Computed values

polar orthorhombic (Pca21) ZrO$_{2}$ with Sr on 6.25% of the cation sites and compensating vacancies on 3.12% of the O sites ((111) film at 0% biaxial strain, one quasi-random Zr30Sr2O62 cell, uniform polarization reversal through the tetragonal structure) was studied in r²SCAN+rVV10 (remark: not checked against measurements; the tetragonal structure is distorted; the reversed state isn't stable), where its barrier to reach the tetragonal phase equals 25.9 meV per formula unit.